[harmonic phonons (r²SCAN, with PBEsol+U's Born charges)] orthorhombic La3FeO6 (Cmc21), element: O: root-mean-square displacement of O along one axis at 0 K by r2SCAN = 0.0597 Å, root-mean-square displacement of O along one axis at 298 K by r2SCAN = 0.09 Å